Crystal, Case, Method, r_Co–C (bond cleaved in the reaction) [Å], Co-C MBO (bond broken on reaction), r_H–O (bond cleaved in the reaction) [Å], H-O MBO (bond broken on reaction), Co–O separation for the bond created by the reaction [Å], Co-O MBO (bond formed on reaction)
the product complex of the gas-phase protolysis Co(EtCp)2 + CH3OH → Co(CH3O)(EtCp) + EtCpH, doublet; EtCpH: 1-ethylcyclopentadiene, ωB97X-D3(BJ), 2.10, 1.08, 4.53, 0.00, 1.80, 0.91